Calculated properties

compound & system & theory & remark & Al-Al bond length (min) [angstrom] & max. Al-Al bond distance [angstrom] & Al–O(ads) bond length [angstrom] \\
\hline
uncovered (111) face of aluminum & surface Al atom (bonded to 8 Al, and to O of the adsorbate; 0.1 Å above the adsorbate-free surface's top heavy atom; one of 2 alike) beside reacted MoO2Cl2 (split into ClMo (on Al), 2 × O (on Al) and Cl (on Al)), 0.91 nm⁻² coverage & r2SCAN+rVV10 & other products may be lower & 2.80 & 2.88 & 1.88 \\